Simulation summary

crystal  symmetry  system  functional  volume [Å³/atom]
orthorhombic AlInZnO4  Imma  uniaxial strain ∥ [010]: -3%  PET-OMat-S (machine-learned potential)  11
trigonal W3VCN3  P3m1  -  GGA-PBE  10
HfSnO4  Cmmm  -0.75% biaxial strain in the (001) plane  PET-OMat-S (machine-learned potential)  13
trigonal SnSi5Ge6  P3m1  (0001)-plane biaxial strain: +3%  PET-OMat-S (machine-learned potential)  24